Simulation summary

Q: What does r2SCAN give for LiFe6Ge5 (space group R-3m)?
A: The absorption of a small sphere in water (400 to 700 nm) is 14 μm²/μm³ and the absorption of a small sphere in water (700 to 1350 nm) is 4.8 μm²/μm³.

Q: What does r2SCAN give for BaPtGa2 (space group Cmcm)?
A: The absorption of a small sphere in water (400 to 700 nm) is 24 μm²/μm³ and the absorption of a small sphere in water (700 to 1350 nm) is 6.2 μm²/μm³.

Task: estimate the r2SCAN result for SrCuIn (space group P2_1/m, #11).
Answer: absorption of a small sphere in water (400 to 700 nm) 24 μm²/μm³ and absorption of a small sphere in water (700 to 1350 nm) 6.2 μm²/μm³

Q: What does r2SCAN give for Sc4AgInGa2 (space group R-3m, #166)?
A: The absorption of a small sphere in water (400 to 700 nm) is 15 μm²/μm³ and the absorption of a small sphere in water (700 to 1350 nm) is 4.5 μm²/μm³.

Task: estimate the r2SCAN result for BaIrGe2 (space group Cmcm, #63).
Answer: absorption of a small sphere in water (400 to 700 nm) 22 μm²/μm³ and absorption of a small sphere in water (700 to 1350 nm) 7.2 μm²/μm³

Q: What does r2SCAN give for Zr3PdAl3Ge2 (space group P-62m, #189)?
A: The absorption of a small sphere in water (400 to 700 nm) is 12 μm²/μm³ and the absorption of a small sphere in water (700 to 1350 nm) is 4.4 μm²/μm³.

Q: What does r2SCAN give for Mg3PtAg2 (space group P4/mmm, #123)?
A: The absorption of a small sphere in water (400 to 700 nm) is 18 μm²/μm³ and the absorption of a small sphere in water (700 to 1350 nm) is 2.1 μm²/μm³.

Task: estimate the r²SCAN+rVV10 result for BaCuAgSb2 (space group P4/nmm, #129).
Answer: absorption of a small sphere in water (400 to 700 nm) 13 μm²/μm³ and absorption of a small sphere in water (700 to 1350 nm) 11 μm²/μm³

Q: What does r2SCAN give for La2Rh2In3 (space group C2/m, #12)?
A: The absorption of a small sphere in water (400 to 700 nm) is 15 μm²/μm³ and the absorption of a small sphere in water (700 to 1350 nm) is 6.6 μm²/μm³.

Task: estimate the r2SCAN result for CrFe2Ni (space group Cmm2, #35).
Answer: absorption of a small sphere in water (400 to 700 nm) 10 μm²/μm³ and absorption of a small sphere in water (700 to 1350 nm) 3.8 μm²/μm³

Q: What does r2SCAN give for YCu6In6 (space group Immm, #71)?
A: The absorption of a small sphere in water (400 to 700 nm) is 11 μm²/μm³ and the absorption of a small sphere in water (700 to 1350 nm) is 4.6 μm²/μm³.

Q: What does r2SCAN give for Pd2CuIn (space group Pmmn, #59)?
A: The absorption of a small sphere in water (400 to 700 nm) is 27 μm²/μm³ and the absorption of a small sphere in water (700 to 1350 nm) is 5.1 μm²/μm³.

Task: estimate the r2SCAN result for Hf2Rh2Al (space group Immm, #71).
Answer: absorption of a small sphere in water (400 to 700 nm) 16 μm²/μm³ and absorption of a small sphere in water (700 to 1350 nm) 5.7 μm²/μm³

Q: What does r2SCAN give for Rh4PtIn5 (space group P4/mmm, #123)?
A: The absorption of a small sphere in water (400 to 700 nm) is 21 μm²/μm³ and the absorption of a small sphere in water (700 to 1350 nm) is 7.6 μm²/μm³.

Q: What does r2SCAN give for Pd4InAl3 (space group R-3m)?
A: The absorption of a small sphere in water (400 to 700 nm) is 32 μm²/μm³ and the absorption of a small sphere in water (700 to 1350 nm) is 1.6 μm²/μm³.

Task: estimate the r2SCAN result for Zr2ZnN (space group Cmcm, #63).
Answer: absorption of a small sphere in water (400 to 700 nm) 16 μm²/μm³ and absorption of a small sphere in water (700 to 1350 nm) 4.9 μm²/μm³